DFT results

Within HSE, Ti_Zr–Y_Zr in monoclinic zirconia (P2_1/c) (charge 0, spin 1/2, about C1 symmetry, nucleus: Zr with 7 O at 2.01 to 2.35 Å, 2.19 Å from the atom with the most spin) (remark: a lower, rearranged state exists; the isotropic part is numerically unsure by about 3 MHz; the isotropic part lacks core polarization) is found to have a principal ⁹¹Zr hyperfine value (smallest in size) of 10.5 MHz, a principal ⁹¹Zr hyperfine value (middle in size) of 12.6 MHz and a principal ⁹¹Zr hyperfine value (largest in size) of 12.8 MHz.